r2SCAN+rVV10 predicts that Ni$_{2}$Pd$_{2}$Au$_{3}$In$_{2}$ (space group P1) (P1 configuration) (remark: doubtful: it includes the strain energy of another functional's geometry) has a formation energy of -0.21 eV/atom. HSE06 gives Ag$_{3}$Te$_{6}$BrCl$_{2}$ (space group P1) (under 1.5 GPa pressure) a volume of 28.0 Å³/atom. PET-MAD-S 1.6 (machine-learned potential) predicts that Ni$_{2}$AgSn$_{6}$ (space group C2/m) (biaxial ε$_{∥}$ = -0.75%, (001) plane) has a volume of 21.4 Å³/atom. PET-OMat-S (machine-learned potential) gives Nb3Mo3PbGe (space group R3) (+3% uniaxial strain along [0001]) a volume of 17.5 Å³/atom. MS2 gives Mn$_{2}$Ga$_{3}$ (space group P$\bar{3}$m1) (-3.6% (0001) biaxial strain, out-of-plane dimension fixed) a net magnetic moment of 0.66 μB/atom. rVV10 predicts that OsTe2Br12 (space group C2/m) has a formation energy of -0.56 eV/atom. r2SCAN+SOC predicts that Ba$_{2}$MgAgAl$_{4}$ (space group C2/m) (+1.6% [010] uniaxial strain, lateral dimensions fixed) has a density of states within about 0.2 eV of the Fermi level of 0.599 states/eV per atom. PBEsol predicts that Eu2Zn2GeSn (space group P-6m2) has a bulk modulus of 51 GPa. PBEsol+DMFT predicts that K$_{2}$NiCl$_{4}$ (space group I4/mmm) has a largest lasting moment of a d shell in the paramagnet of 1.880 μB and a largest instantaneous moment of a d shell of 1.912 μB. PET-OMAD-S (machine-learned potential) gives SrGeTe2 (space group P4/mmm) a shear modulus (Hill average) of 20.98 GPa, a Young's modulus (Hill average) of 52.76 GPa, an elastic constant C11 of 66.21 GPa, an elastic constant C12 of 37.79 GPa, an elastic constant C13 of 4.11 GPa and an elastic constant C33 of 101.8 GPa. PBEsol gives La$_{3}$In$_{3}$Se$_{2}$S$_{4}$ (space group P1) a hole mass (harmonic mean over directions) of 0.363 m_e, a shear modulus (Hill average) of 12.89 GPa, a Young's modulus (Hill average) of 32.70 GPa, a Poisson's ratio (Hill average) of 0.269 and a longitudinal speed of sound in a polycrystal of 2.825 km/s. PBEsol gives Mn$_{5}$Pt (space group Pmmm) a density of states within about 0.2 eV of the Fermi level of 0.983 states/eV per atom.